DFT results

SmRhP (I41md, no. 109) by HSE12s -> calculated electronic band gap 0.00 eV